Calculated properties

Formula; Case; Method; Remark; Result
CoCp2 adsorbed on amorphous Al2O3 with 7.2 OH per nm²; non-dissociative adsorption, θ = 0.90 nm⁻²; r2SCAN+rVV10; "not checked against measurements; one small patch, and a learned potential made the glass; the surface is metastable, as it has a lower form"; adsorption energy (negative if bound) -0.86 eV
H₂S/θ-TaN(0001), bare Ta termination; non-dissociative adsorption, θ = 1.12 nm⁻²; RPA@PBEsol//r2SCAN+rVV10; "not checked against measurements; the surface is metastable, as it has a lower form; at best metastable, as a reacted form is lower in r2SCAN+rVV10"; adsorption energy (negative if bound) -1.40 eV
SiMe3Cl adsorbed on bare bixbyite In2O3(111); coverage 0.56 per nm², intact; ωB97M-V//r2SCAN+rVV10; "not checked against measurements; at best metastable, as a reacted form is lower in r2SCAN+rVV10"; adsorption energy (negative if bound) -1.04 eV
Al(N(CH3)2)2(CH3) adsorbed on Al-terminated Al3Ta(110); -; optB88-vdW//rev-vdW-DF2; the same calculation in rev-vdW-DF2 missed its lab check; "adsorption energy E_ads (negative = bound) -2.90 eV; formation energy w.r.t. Al(s) + CH₄(g) + NH₃(g) + H₂(g) 0.72 eV"
SiBrCl3 adsorbed on Si-terminated Mo3Si(110); -; rev-vdW-DF2; "this method missed its lab check; an adsorbed state has a lower form, perhaps behind a barrier"; "adsorption energy E_ads (negative = bound) -0.51 eV; energy of formation from HCl(g), SiH₄(g), HBr(g) and H₂(g) -3.62 eV"
SiH2F2 adsorbed on Si-terminated ZrSi2(021) (axes c < a < b); -; r2SCAN+rVV10//rev-vdW-DF2; the same calculation in rev-vdW-DF2 missed its lab check; "adsorption energy E_ads (negative = bound) -0.37 eV; formation energy relative to HF(g), SiH₄(g) and H₂(g) -2.98 eV"
BH3 adsorbed on α-cristobalite SiO2(101) with 4.9 single silanols per nm²; coverage 0.61 per nm², intact; rev-vdW-DF2//r2SCAN+rVV10; "the same calculation in r2SCAN+rVV10 missed its lab check; counts from the monomer, though the vapour can be largely dimers"; adsorption energy (negative if bound) -0.88 eV
Mo(110) with adsorbed MoOBr₃; -; r2SCAN+rVV10//rev-vdW-DF2; the same calculation in rev-vdW-DF2 missed its lab check; "adsorption energy E_ads (negative = bound) -6.42 eV; formation energy w.r.t. Mo(s) + HBr(g) + H₂O(g) + H₂(g) -7.18 eV"